Crystal; Method; Remark; Si-Si distance (broken bond, in the product) [Å]; Si-Si Mayer bond order (broken bond, in the product); Co-Si distance (shorter new bond in the product) [Å]; Co-Si Mayer bond order (shorter new bond in the product); Co-Si distance (longer new bond in the product) [Å]; Co-Si Mayer bond order (longer new bond in the product)
the gas-phase oxidative addition Co(CH2CHCH2)(CO)2 + Si2H6 → Co(CH2CHCH2)(SiH3)2(CO)2; ωB97X-D3(BJ); the bond is only partly broken in the product; 2.82; 0.24; 2.27; 0.71; 2.29; 0.73